First-principles data

When TbTaC2 (R-3m) is calculated with DFT (r2SCAN), the density is 11.40 g/cm³, the energy above competing phases is -35 meV/atom and the states at Fermi level is 0.15 per eV per atom.

We ran DFT (r2SCAN) on K2TiAs2 (Ibam) and found that its volume is 31 Å³/atom.